Simulation summary

Formula & Case & Functional & Volume per cation site [Å³] \\
\hline
antipolar orthorhombic (Pbca) Hf0.5Zr0.5O2 with Ga on 12.5% of the cation sites and Nb on 12.5% of the cation sites & stress-free, one quasi-random Hf12Zr12Ga4Nb4O64 cell & r²SCAN+rVV10 & 32.34 \\